Computed values

We ran vdW-DF-cx on ZnPdNbTi (110) [No. 99] (4.0 Å film) (remark: doubtful) and found that its electronic density of states near the Fermi level (within about 0.2 eV) is 0.925 states/eV per atom.
When θ-Ga₂Cu is calculated with PBEsol, the formation energy from the elements is -0.10 eV per atom.
We ran PBEsol on Ca₂SrTe₃ (101̄0) [No. 164] (11.8 Å film) and found that its CBM depth below vacuum is 2.94 eV.
When palladium at the cobalt position in L21 AlCo₂Ta (1 in 16) is calculated with OFR2 (remark: doubtful: it includes the strain energy of another functional's geometry), the energy of substitution is 0.55 eV.